Simulation summary

r2SCAN on r2SCAN+rVV10 geometries gives one Kr atom in a-Si₄O₅N₂ (lowest-energy interstitial site of one cell, centre 2.63 Å from the nearest pristine host atom, shortest contact with the host Kr···O 2.85 Å) (remark: not checked against measurements; a learned potential made the glass) a solution energy (from the free gas, negative if bound) of 0.47 eV.
RPBE on rescaled r2SCAN geometries predicts that a Brᵢ center in cubic Rh in Fm3̄m, cubic (Br absorbed from Br₂ gas into its preferred site, coordinated to 6 Rh) (remark: not checked against measurements; the small cell strains the interstitial, raising its energy) has a solution energy (without zero-point energy) of 6.83 eV and a solution energy (with zero-point energy from r2SCAN) of 6.87 eV.
DD-PBE0 on r2SCAN geometries gives one excess K atom in organosilicate low-k dielectric (SiCOH) with 1/4 of bridges as CH₂ (charge q = +1, E_F − E_VBM = E_g/2, mean of the per-cell minimum-energy sites) (remark: not checked against measurements; the glass is a bond-switching model) a solution energy (against a free K atom) of -2.69 eV.
HSE06 on r2SCAN geometries predicts that an excess Co atom dissolved in methylated organosilicate (SiCOH), one –CH3 per Si (charge q = +2, E_F − E_VBM = E_g/2, mean of the per-cell minimum-energy sites) (remark: not checked against measurements; the glass is a bond-switching model) has a solution energy (against a free Co atom) of 0.11 eV.
RPBE on r2SCAN geometries gives Ru on N's site in Ta4N3 in I4/mmm (an ordered alloy, the lowest of the inequivalent sites) (remark: not checked against measurements) a solution energy (against bulk Ru and N2) of 6.88 eV.
RPBE on r2SCAN geometries predicts that Pt_i in amorphous Ta₅₀Si₂₀N₃₀ (geometry-optimized from the largest cavities, site average) (remark: not checked against measurements; a learned potential made the glass; the glass settled further at some sites) has a solution energy (against bulk Pt) of -0.44 eV.
rev-vdW-DF2 on r2SCAN+rVV10 geometries gives one Ne atom in CH₂-bridged OSG (SiCOH) with CH₂ at 25% of the bridging sites (modeled as Si₃₂C₁₆O₄₈H₃₂) (lowest-energy interstitial site of one cell, centre 2.53 Å from the nearest pristine host atom, shortest contact with the host Ne···H 2.58 Å) (remark: not checked against measurements; the glass is a bond-switching model) a solution energy (from the free gas, negative if bound) of -0.08 eV.
RPBE on rescaled r2SCAN geometries predicts that I bound to the N vacancy in cubic TiN in Fm3̄m, cubic (6 Ti and 12 N around I, counting N vacancy formation relative to pure N, I supplied by HI with loss of H₂) (remark: not checked against measurements; the small cell strains the trapped impurity, raising its energy) has a solution energy (without zero-point energy) of 10.46 eV and a solution energy (with zero-point energy from r2SCAN) of 10.50 eV.
PBEsol on r2SCAN geometries predicts that a Ta_Re center in hexagonal Re in P6₃/mmc, hexagonal (remark: not checked against measurements) has a solution energy (against bulk Ta) of 0.48 eV.
PBE0-D3(BJ) on r2SCAN+rVV10 geometries predicts that one Ne atom in amorphous sp²-BN (lowest-energy interstitial site of one cell, centre 3.01 Å from the nearest pristine host atom, shortest contact with the host Ne···B 3.07 Å) (remark: not checked against measurements; the glass is a bond-switching model; bonds of the glass change; counted from a lower form of the glass) has a solution energy (from the free gas, negative if bound) of -0.09 eV.
optB86b-vdW on r2SCAN geometries gives a Sn_Si center in orthorhombic NiSi in Pnma, orthorhombic (remark: not checked against measurements) a solution energy (against bulk Sn and bulk Si) of 1.24 eV.
DFT-r2SCAN gives vacancy-trapped hydrogen in hexagonal Os in P6₃/mmc, hexagonal (H adjacent to 3 Os, relative to the vacancy-free host and H₂ gas) (remark: not checked against measurements) a solution energy (without zero-point energy) of 3.31 eV and a solution energy (with zero-point energy) of 3.35 eV.